Calculated properties

formula  space group  system  theory  remark  result
CuAl₂  I4/mcm  freestanding 0.8 nm thick membrane with (100) surface orientation, made, 8 atomic layers, both faces Al-terminated and cut 1.09 Å above the next Al layer, with 3.5 Cl atoms/nm² adsorbed in an ordered layer on the top face  RPBE on rescaled r²SCAN geometries  this method missed its lab check on elements' work functions  (Φ_top + Φ_bottom)/2 4.85 eV
amorphous In-Zn oxide (In:Zn = 1:5)  -  O atom (bonded to 3 In and 1 Zn; 3.67 Å from the defect) at an O vacancy holding one H (charge -1; as H on metal; the missing O was bonded to 1 In and 3 Zn; nearest metals Zn at 1.8 Å, Zn at 2.0 Å, Zn at 2.2 Å, In at 2.7 Å and Zn at 3.0 Å)  HSE06 on r²SCAN geometries  such values missed their lab check; a learned potential made the glass; it may ionize in a larger cell; metals trap two of the electrons, and in HSE06 such forms are almost never as stable as charge +1; includes a lasting rearrangement of the glass  C_Q (e²qQ/h) of ¹⁷O -2.49 MHz
Si–N bond cleavage by aqueous OH⁻ in the silicon nitride cluster model SiF₃-NHSi(NH₂)₃  -  3 further explicit waters, etchant at 1 mol/L, associative path  ωB97M-V/SMD//B3LYP-D4  this method missed its lab check  ΔE(IM3, adduct) relative to separated reactants -108.3 kJ mol⁻¹; electronic energy ΔE of transition state 4 (Si–N bond rupture) referenced to the free reactants -106.9 kJ mol⁻¹; ΔE_elec of the product complex vs. separated reactants -178.6 kJ mol⁻¹
amorphous gallium-zinc oxide (5:1 Ga:Zn)  -  Ga atom (bonded to 4 O; 3.21 Å from the defect) at interstitial H (charge -1; as H on metal; nearest metals Zn at 1.6 Å, Ga at 1.8 Å, Ga at 2.7 Å, Ga at 2.8 Å and Ga at 2.8 Å)  HSE06 on r²SCAN geometries  such values missed their lab check; a learned potential made the glass; usually not the lowest form at this charge  C_Q(⁷¹Ga) -11.1 MHz
SiO₂ on the basal planes of 4H-SiC  -  O atom (bonded to 2 Si at 1.59 to 1.60 Å with an angle of 133°; 3.0 Å from the defect's centre; 1.8 Å into the amorphous SiO2 from the interface at the C face (000-1) of 4H-SiC) at a C dangling bond (backed by three Si) with added F (charge 0; 0.2 Å into the 4H-SiC from the interface at the C face (000-1) of 4H-SiC) in a stack  PBEsol ΔSCF on HSE06 geometries  atoms' shifts narrowly missed their lab check; one small model of the interface  O 1s CLS vs. the same atom with the defect absent -0.20 eV; initial-state contribution to the O 1s core-level shift relative to the same atom without the defect -0.25 eV; final-state contribution to the O 1s core-level shift relative to the same atom without the defect 0.05 eV
product complex of the gas-phase ligand exchange Ni(acac)2 + AlI3 → Ni(acac)I + Al(acac)I2  -  triplet; acac: acetylacetonate  ωB97X-D3(BJ)  -  Al–O separation for the bond created by the reaction 1.80 angstrom; Al-O Mayer bond order (bond formed by the reaction) 0.72
wurtzite GaN  P63mc  Rh on Ga's site, charge 0, spin 1, about C3v symmetry, nucleus: N with 3 Ga at 1.96 Å and 1 Rh at 1.99 Å, 1.99 Å from the atom with the most spin  DD-PBE0 on HSE06 geometries  -  ¹⁴N Fermi contact hyperfine constant -1.06 MHz; nitrogen-14 anisotropic hyperfine parameter (A∥ − a)/2 -1.28 MHz; CQ(¹⁴N) 2.26 MHz; ∫(ρ↑ − ρ↓) dV over the atom's Voronoi cell 0.011 electrons
clean RuAl(110) surface  -  ordered monolayer of the carboxylic acid C12H24O3 (R-COOH → RCOO* + ½ H2, R = 11-hydroxyundecyl), 3.99 molecules per nm², 1 per cell  rev-vdW-DF2  this kind of calculation missed its lab check; r2SCAN+rVV10's magnetism here may be an artefact; such changes were mostly too negative  coating-induced work function change -1.09 eV